DFT results

1. ordered Ga₀.₇₅Al₀.₂₅As [Cm, #8], neutral Ga monovacancy (site 1 of 3), 32-atom cell: PBE+D3(BJ) (remark: doubtful: the moment doesn't fit the electron count, so bands are partly filled on this k-mesh) net spin moment of the cell 0.576 μB, largest spin moment on one atom 0.221 μB
2. ilmenite-type lithium niobate [R3̄, #148], Mo replacing Nb, 1 in 8: DFT (PBEsol) net spin moment of the cell 0.999 μB